Simulation summary

[DFT-PBEsol] byströmite (MgSb2O6), temperature: 300, grain: 50: lattice thermal conductivity in its best direction at 300 K by the Boltzmann equation in PBEsol = 27.95 W/(m K), mean lattice thermal conductivity with one isotope of each element at 300 K by the Boltzmann equation in PBEsol = 25.15 W/(m K), share of the heat-carrying phonons' scattering that is by four-phonon collisions at 300 K by the Boltzmann equation in PBEsol = 3.5 %, free path beyond which half of the heat is carried at 300 K by the Boltzmann equation in PBEsol = 103.3 nm, lattice thermal conductivity along a at 300 K by the Boltzmann equation in PBEsol = 23.25 W/(m K), lattice thermal conductivity along b at 300 K by the Boltzmann equation in PBEsol = 23.25 W/(m K)
[DFT-PBEsol] NaAlPH (P6_3mc), temperature: 300: lattice thermal conductivity in its best direction at 300 K by the Boltzmann equation in PBEsol = 5.17 W/(m K), mean lattice thermal conductivity with one isotope of each element at 300 K by the Boltzmann equation in PBEsol = 4.25 W/(m K), share of the heat-carrying phonons' scattering that is by four-phonon collisions at 300 K by the Boltzmann equation in PBEsol = 32.5 %, free path beyond which half of the heat is carried at 300 K by the Boltzmann equation in PBEsol = 9.7 nm, lattice thermal conductivity along a at 300 K by the Boltzmann equation in PBEsol = 5.17 W/(m K), lattice thermal conductivity along b at 300 K by the Boltzmann equation in PBEsol = 5.17 W/(m K)
[DFT-PBEsol] chalcopyrite BeSiAs2, temperature: 300: lattice thermal conductivity in its best direction at 300 K by the Boltzmann equation in PBEsol = 115.66 W/(m K), mean lattice thermal conductivity with one isotope of each element at 300 K by the Boltzmann equation in PBEsol = 115.97 W/(m K), share of the heat-carrying phonons' scattering that is by four-phonon collisions at 300 K by the Boltzmann equation in PBEsol = 15.7 %, free path beyond which half of the heat is carried at 300 K by the Boltzmann equation in PBEsol = 453.4 nm, lattice thermal conductivity along a at 300 K by the Boltzmann equation in PBEsol = 114.69 W/(m K), lattice thermal conductivity along b at 300 K by the Boltzmann equation in PBEsol = 114.69 W/(m K)
[DFT-PBEsol] orthorhombic BiTaO4, temperature: 300: lattice thermal conductivity in its best direction at 300 K by the Boltzmann equation in PBEsol = 3.73 W/(m K), mean lattice thermal conductivity with one isotope of each element at 300 K by the Boltzmann equation in PBEsol = 3.04 W/(m K), share of the heat-carrying phonons' scattering that is by four-phonon collisions at 300 K by the Boltzmann equation in PBEsol = 10.6 %, free path beyond which half of the heat is carried at 300 K by the Boltzmann equation in PBEsol = 7.0 nm, lattice thermal conductivity along a at 300 K by the Boltzmann equation in PBEsol = 3.73 W/(m K), lattice thermal conductivity along b at 300 K by the Boltzmann equation in PBEsol = 2.70 W/(m K)
[DFT-PBEsol] Na3InO3 (P-1), temperature: 300: lattice thermal conductivity in its best direction at 300 K by the Boltzmann equation in PBEsol = 2.93 W/(m K), mean lattice thermal conductivity with one isotope of each element at 300 K by the Boltzmann equation in PBEsol = 2.29 W/(m K), share of the heat-carrying phonons' scattering that is by four-phonon collisions at 300 K by the Boltzmann equation in PBEsol = 13.2 %, free path beyond which half of the heat is carried at 300 K by the Boltzmann equation in PBEsol = 22.2 nm, lattice thermal conductivity along a at 300 K by the Boltzmann equation in PBEsol = 1.92 W/(m K), lattice thermal conductivity along b at 300 K by the Boltzmann equation in PBEsol = 2.79 W/(m K)
[DFT-PBEsol] MgGeAs2 (I-42d), temperature: 300: lattice thermal conductivity in its best direction at 300 K by the Boltzmann equation in PBEsol = 9.51 W/(m K), mean lattice thermal conductivity with one isotope of each element at 300 K by the Boltzmann equation in PBEsol = 9.13 W/(m K), share of the heat-carrying phonons' scattering that is by four-phonon collisions at 300 K by the Boltzmann equation in PBEsol = 12.4 %, free path beyond which half of the heat is carried at 300 K by the Boltzmann equation in PBEsol = 116.9 nm, lattice thermal conductivity along a at 300 K by the Boltzmann equation in PBEsol = 8.74 W/(m K), lattice thermal conductivity along b at 300 K by the Boltzmann equation in PBEsol = 8.74 W/(m K)
[DFT-PBEsol] Cd2Si2SbAs3 (C2), temperature: 300: lattice thermal conductivity in its best direction at 300 K by the Boltzmann equation in PBEsol = 5.35 W/(m K), mean lattice thermal conductivity with one isotope of each element at 300 K by the Boltzmann equation in PBEsol = 4.87 W/(m K), share of the heat-carrying phonons' scattering that is by four-phonon collisions at 300 K by the Boltzmann equation in PBEsol = 17.2 %, free path beyond which half of the heat is carried at 300 K by the Boltzmann equation in PBEsol = 161.5 nm, lattice thermal conductivity along a at 300 K by the Boltzmann equation in PBEsol = 4.58 W/(m K), lattice thermal conductivity along b at 300 K by the Boltzmann equation in PBEsol = 4.71 W/(m K)
[DFT-PBEsol] ZnInGaO4 (R3m), temperature: 300: lattice thermal conductivity in its best direction at 300 K by the Boltzmann equation in PBEsol = 23.35 W/(m K), mean lattice thermal conductivity with one isotope of each element at 300 K by the Boltzmann equation in PBEsol = 21.46 W/(m K), share of the heat-carrying phonons' scattering that is by four-phonon collisions at 300 K by the Boltzmann equation in PBEsol = 7.0 %, free path beyond which half of the heat is carried at 300 K by the Boltzmann equation in PBEsol = 133.5 nm, lattice thermal conductivity along a at 300 K by the Boltzmann equation in PBEsol = 23.35 W/(m K), lattice thermal conductivity along b at 300 K by the Boltzmann equation in PBEsol = 23.35 W/(m K)
[DFT-PBEsol] cubic CeO2, temperature: 300: lattice thermal conductivity in its best direction at 300 K by the Boltzmann equation in PBEsol = 15.25 W/(m K), mean lattice thermal conductivity with one isotope of each element at 300 K by the Boltzmann equation in PBEsol = 15.27 W/(m K), share of the heat-carrying phonons' scattering that is by four-phonon collisions at 300 K by the Boltzmann equation in PBEsol = 4.0 %, free path beyond which half of the heat is carried at 300 K by the Boltzmann equation in PBEsol = 12.7 nm, lattice thermal conductivity along a at 300 K by the Boltzmann equation in PBEsol = 15.25 W/(m K), lattice thermal conductivity along b at 300 K by the Boltzmann equation in PBEsol = 15.25 W/(m K); vs expt.: thermal conductivity = 12 W/(m K) (fluorite)
[DFT-PBEsol] FeSb4 (C2/m), temperature: 300 (remark: without scattering by electrons; metallic, and in good metals electrons carry most of the heat; the lattice part leaves out scattering by electrons, so may be too high): lattice thermal conductivity in its best direction at 300 K by the Boltzmann equation in PBEsol = 11.20 W/(m K), mean lattice thermal conductivity with one isotope of each element at 300 K by the Boltzmann equation in PBEsol = 9.54 W/(m K), lattice thermal conductivity along a at 300 K by the Boltzmann equation in PBEsol = 10.41 W/(m K), lattice thermal conductivity along b at 300 K by the Boltzmann equation in PBEsol = 8.92 W/(m K), lattice thermal conductivity along c at 300 K by the Boltzmann equation in PBEsol = 8.39 W/(m K)
[DFT-PBEsol] MgGa10O16 (R3m), temperature: 300, grain: 20: lattice thermal conductivity in its best direction at 300 K by the Boltzmann equation in PBEsol = 12.41 W/(m K), mean lattice thermal conductivity with one isotope of each element at 300 K by the Boltzmann equation in PBEsol = 12.09 W/(m K), share of the heat-carrying phonons' scattering that is by four-phonon collisions at 300 K by the Boltzmann equation in PBEsol = 4.2 %, free path beyond which half of the heat is carried at 300 K by the Boltzmann equation in PBEsol = 99.4 nm, lattice thermal conductivity along a at 300 K by the Boltzmann equation in PBEsol = 11.80 W/(m K), lattice thermal conductivity along b at 300 K by the Boltzmann equation in PBEsol = 11.80 W/(m K)
[DFT-PBEsol] Zn2AsI (I-42d), temperature: 300: lattice thermal conductivity in its best direction at 300 K by the Boltzmann equation in PBEsol = 1.51 W/(m K), mean lattice thermal conductivity with one isotope of each element at 300 K by the Boltzmann equation in PBEsol = 1.42 W/(m K), share of the heat-carrying phonons' scattering that is by four-phonon collisions at 300 K by the Boltzmann equation in PBEsol = 20.8 %, free path beyond which half of the heat is carried at 300 K by the Boltzmann equation in PBEsol = 22.4 nm, lattice thermal conductivity along a at 300 K by the Boltzmann equation in PBEsol = 1.37 W/(m K), lattice thermal conductivity along b at 300 K by the Boltzmann equation in PBEsol = 1.37 W/(m K)
[DFT-PBEsol] ecandrewsite (ZnTiO3), temperature: 300: lattice thermal conductivity in its best direction at 300 K by the Boltzmann equation in PBEsol = 5.91 W/(m K), mean lattice thermal conductivity with one isotope of each element at 300 K by the Boltzmann equation in PBEsol = 5.60 W/(m K), share of the heat-carrying phonons' scattering that is by four-phonon collisions at 300 K by the Boltzmann equation in PBEsol = 11.3 %, free path beyond which half of the heat is carried at 300 K by the Boltzmann equation in PBEsol = 31.7 nm, lattice thermal conductivity along a at 300 K by the Boltzmann equation in PBEsol = 5.91 W/(m K), lattice thermal conductivity along b at 300 K by the Boltzmann equation in PBEsol = 5.91 W/(m K)
[DFT-PBEsol] SrZnOTe (P6_3mc), temperature: 300: lattice thermal conductivity in its best direction at 300 K by the Boltzmann equation in PBEsol = 5.28 W/(m K), mean lattice thermal conductivity with one isotope of each element at 300 K by the Boltzmann equation in PBEsol = 4.23 W/(m K), share of the heat-carrying phonons' scattering that is by four-phonon collisions at 300 K by the Boltzmann equation in PBEsol = 11.9 %, free path beyond which half of the heat is carried at 300 K by the Boltzmann equation in PBEsol = 20.8 nm, lattice thermal conductivity along a at 300 K by the Boltzmann equation in PBEsol = 5.28 W/(m K), lattice thermal conductivity along b at 300 K by the Boltzmann equation in PBEsol = 5.28 W/(m K)
[DFT-PBEsol] La3BiO6 (R-3), temperature: 300: lattice thermal conductivity in its best direction at 300 K by the Boltzmann equation in PBEsol = 2.76 W/(m K), mean lattice thermal conductivity with one isotope of each element at 300 K by the Boltzmann equation in PBEsol = 2.63 W/(m K), share of the heat-carrying phonons' scattering that is by four-phonon collisions at 300 K by the Boltzmann equation in PBEsol = 11.6 %, free path beyond which half of the heat is carried at 300 K by the Boltzmann equation in PBEsol = 33.4 nm, lattice thermal conductivity along a at 300 K by the Boltzmann equation in PBEsol = 2.76 W/(m K), lattice thermal conductivity along b at 300 K by the Boltzmann equation in PBEsol = 2.76 W/(m K)
[DFT-PBEsol] beta-Sr2SiO4, temperature: 300: lattice thermal conductivity in its best direction at 300 K by the Boltzmann equation in PBEsol = 2.11 W/(m K), mean lattice thermal conductivity with one isotope of each element at 300 K by the Boltzmann equation in PBEsol = 1.69 W/(m K), share of the heat-carrying phonons' scattering that is by four-phonon collisions at 300 K by the Boltzmann equation in PBEsol = 13.0 %, free path beyond which half of the heat is carried at 300 K by the Boltzmann equation in PBEsol = 14.1 nm, lattice thermal conductivity along a at 300 K by the Boltzmann equation in PBEsol = 1.51 W/(m K), lattice thermal conductivity along b at 300 K by the Boltzmann equation in PBEsol = 2.11 W/(m K)